DFT results

## Al$_{6}$N$_{5}$P (P31m), (0001)-plane biaxial strain: +1.2%
r2SCAN meta-GGA results
strain energy E$_{s}$: 4.024 meV atom⁻¹
mean biaxial stress (tension positive): 4.677 GPa